At the GGA-PBEsol level, orthorhombic AgNaS [Cmme] shows a lowest optical phonon at the zone centre (negative if imaginary) of 34.08 cm⁻¹, a mean electronic relative permittivity of 4.649 and a long-wavelength refractive index (mean over directions) of 2.156.
At the HSE06 hybrid DFT level, trigonal Zn$_{2}$MgPd$_{9}$ [P$\bar{3}$m1] shows a volume of 15 Å³ per atom.
At the DFT-LDA level, trigonal Hf$_{4}$Si$_{2}$CN [P$\bar{3}$m1] (remark: doubtful: it includes the strain energy of another functional's geometry) shows an energy of formation of -1.2 eV per atom.
At the HSE06 hybrid DFT level, tetragonal MnSb$_{2}$ [I4/mcm] shows a bulk modulus of 61 GPa.
According to AM05, trigonal PNO [P3$_{2}$] has a mean electronic relative permittivity of 3.434, a long-wavelength refractive index (mean over directions) of 1.853 and a birefringence (extraordinary less ordinary index) of 0.034.
At the DSH level, hexagonal RbSi [P$\bar{6}$2m] shows a calculated band gap of 2.6 eV.
At the GGA-PBEsol level, monoclinic RuFe$_{5}$ [C2/m] (remark: without LO-TO splitting) shows a top optical phonon of 320 cm⁻¹.
According to PET-OMat-S (machine-learned potential), tetragonal GaPt$_{2}$CaSi [I4mm] has a volume of 18 Å³ per atom.
At the r2SCAN meta-GGA level, orthorhombic Ca$_{4}$NPSe [Cmcm] shows a density of 2.964 g/cm³, a mean distance to the nearest neighbour of 2.526 Å, a lattice constant a of 6.533 Å, a lattice constant b of 14.91 Å, a lattice constant c of 6.539 Å and a mean distance from Se to its 9 nearest neighbours of 3.180 Å.
According to DD-r2SCANH, rhombohedral CdPSe$_{3}$ [R$\bar{3}$] has a calculated smallest direct gap of 2.784 eV.
At the PBEsol+DMFT level, La2FeZnO6 [R-3] shows a largest lasting moment of a d shell in the paramagnet of 2.029 μB and a largest instantaneous moment of a d shell of 2.334 μB.
According to MS2, RhCu2Al2 [P3m1] (remark: doubtful: it includes the strain energy of another functional's geometry) has an energy of formation of -0.3 eV per atom.
According to MS-B86bl, tetragonal Ga$_{2}$AgGe [P4/mmm] has an energy of formation of 0.1 eV per atom.
According to PET-MAD-S 1.6 (machine-learned potential), tetragonal RuMo$_{2}$ [I4/mmm] has an energy of formation of 0.1 eV per atom.
At the r2SCAN meta-GGA level, tetragonal Mo$_{6}$NbTa [P4/mmm] shows a volume of 16 Å³ per atom.
According to MACE-MPA-0 (machine-learned potential), hexagonal Al$_{2}$CuPtTi$_{2}$ [P$\bar{6}$m2] has a lowest optical phonon at the zone centre (negative if imaginary) of 75.26 cm⁻¹.
At the GGA-PBEsol level, BaRhIrSi2 [I-4m2] shows a volume of 20 Å³ per atom.
At the r2SCAN meta-GGA level, tetragonal WMgO$_{4}$ [I4$_{1}$/a] shows a highest zone-centre vibration of the computed cell of 905.4 cm⁻¹.
At the r2SCAN meta-GGA level, cubic BeAu [P2$_{1}$3] shows a resistivity at 300 K of 25 μΩ cm.
According to r2SCAN meta-GGA, cubic AlPtSi [F$\bar{4}$3m] (remark: doubtful: two programs disagree under PBEsol) has an electron-phonon coupling constant λ of 0.479.
At the AM05 level, orthorhombic Na$_{2}$BrCl [Cmmm] shows a lowest optical phonon at the zone centre (negative if imaginary) of 20.94 cm⁻¹, a mean electronic relative permittivity of 2.110 and a long-wavelength refractive index (mean over directions) of 1.453.
According to mBEEF, yavapaiite-type SrGeP$_{2}$O$_{8}$ [C2/m] (+0.5% axial strain in the [010] direction) has a calculated band gap of 5.2 eV.
According to r2SCAN+D3(BJ)-ATM, orthorhombic Mg$_{2}$SO [Cmmm] (shear strain of +5.4% between the [010] and [100] directions) (remark: without LO-TO splitting) has a top optical phonon of 555 cm⁻¹.
At the PET-OMat-S (machine-learned potential) level, Ge2Si [Imm2] (-4.5% uniaxial strain along [001]) shows a volume of 22 Å³ per atom.